When ordered WS0.25Te1.75 [No. 156] is calculated with DFT (LDA) (remark: doubtful: the gap is so narrow that the bands may be crossed or inverted), the computed E_g is 0.04 eV.
We ran HISS on LiRuF6 [No. 148] and found that its computed E_g is 4.77 eV.
When In2SeI4 [No. 139] is calculated with SCAN, the computed E_g is 0.96 eV.
We ran hybrid DFT (HSE06) on Zr3MoCu2 [P4/mmm] and found that its computed E_g is 0.00 eV.